First-principles data

At the HSE06 (partly with r2SCAN force constants) + T-matrix and Boltzmann transport level, a carbon-for-indium substitution in indium monoarsenide (charge +1, no free-carrier scattering, 1e20 defects/cm³) (remark: the same calculation in r2SCAN missed its lab check on dopants that give free carriers; the defect's scattering is probably a little low; from a small supercell, whose images affect the defect strongly) shows a k$_L$ (T = 300 K, boundary scattering length 20 nm) of 2.66 W/(m·K), a k$_L$ (T = 300 K, boundary scattering length 100 nm) of 5.29 W/(m·K) and a k$_L$ (T = 300 K, boundary scattering length 1000 nm) of 10.5 W/(m·K).
At the r2SCAN+rVV10 level, brookite TiO2 with 4 Al for Ti and 2 O vacancies in 8 formula units (lowest arrangement found, stress-free, space group Pc) (remark: not checked against measurements; the brookite cell is partly reconstructed; the brookite cell's phonons weren't tested) shows a shortest cell length of 5.049 angstrom, a length of the intermediate cell axis of 5.314 angstrom, a maximum lattice parameter of 9.498 angstrom, a cell volume divided by the number of formula units of 31.38 Å3 and a largest displacement magnitude u$_{max}$ from ideal positions of 0.97 angstrom.
At the HSE06 ΔSCF on r2SCAN+rVV10 geometries level, a Cl atom (bonded to Zr) of intact adsorbed ZrCl4 on amorphous HfO$_2$ surface at a coverage of 6.7 OH per nm² (coverage 0.84 per nm²) (remark: its lab check passed, but had no case like this; one small patch, and a learned potential made the glass; a bond of the surface opens) shows a binding energy E$_b$ of the chlorine 2p3/2 level with respect to the vacuum level of the surface without adsorbates (calibrated to one measured line) of 202.98 eV.
At the r2SCAN+rVV10 level, a neutral Ca atom on Ga's site in clean (10$\bar{1}$0) surface of GaN (1.32 nm² cell) (remark: this method missed its lab check; includes a rearrangement of the surface) shows a surface segregation energy referenced to layer 6, negative if favored of -2.91 eV.